zinc-blende BN, beryllium substituting for boron neighboring a vacancy on the nitrogen sublattice, charge -1, spin 1/2, about Cs symmetry, nucleus: B with 3 N at 1.54 to 1.62 Å, 2.67 Å from the atom with the most spin, mean of 2 alike | HSE06 (remark: in a test radical the isotropic part was over 25% off the all-electron value) | isotropic ¹¹B hyperfine coupling constant 68.4 MHz | b(¹¹B) (A∥ = a + 2b) 7.12 MHz